First-principles data

compound & case & theory & remark & r(Si···Cl) of the scissile bond in the transition structure [Å] & absolute value of the transition-state imaginary frequency, frozen slab [cm⁻¹] & Q$_{ads}$^TS (Bader, net) [e] & zero-point energy contribution to the forward activation barrier [eV] \\
\hline
SiH$_3$Cl* → SiH$_3$* + Cl* on the Si-terminated tetragonal WSi$_2$(112) surface with 4.0 N(CH$_3$)$_2$/nm² preadsorbed & simulation cell of 1.24 nm² in the surface plane & rev-vdW-DF2 & the barrier may be too high, as the path starts above the reactants' lowest state & 2.34 & 178 & -0.28 & -0.02 \\
SiHCl$_3$* → SiHCl$_2$* + Cl* on the Si-terminated tetragonal MoSi$_2$(112) surface with 2.4 (CH$_3$)$_3$CN/nm² preadsorbed & simulation cell of 1.65 nm² in the surface plane & rev-vdW-DF2 & the barrier may be too low, as DFT didn't follow the whole path & 2.95 & 147 & -0.69 & -0.04 \\
the reaction Si2Cl6* → SiCl2SiCl3* + Cl* on Si-terminated CoSi2(111) precovered with 16.1 Si per nm² & 1.12 nm² cell & rev-vdW-DF2 & - & 2.17 & 68 & -0.37 & -0.03 \\